Computed values

| formula | space group | method | density [g/cm³] | energy above competing phases [meV/atom] | cohesive energy [eV/atom] | states at Fermi level [per eV per atom] |
|---|---|---|---|---|---|---|
| orthorhombic Th₂Tc₂Ga | Immm | r²SCAN | 10.99 | 91 | 5.69 | 0.91 |